Calculated properties

According to r²SCAN+rVV10, RbBiS2 (C2/c) has a formation energy of -0.9 eV/atom.

At the HSE06 with spin-orbit coupling level, LiZnSb (F-43m) shows a calculated band gap of 0.9 eV.

According to r²SCAN+rVV10, orthorhombic TlOBr (Pmmn) has a density of 7.27 g/cm³, an energy above competing phases of -5 meV/atom and a cohesive energy of 2.96 eV/atom.

According to r²SCAN+rVV10, monoclinic Pb3Te2I2 (C2/m) has a volume of 39 Å³/atom.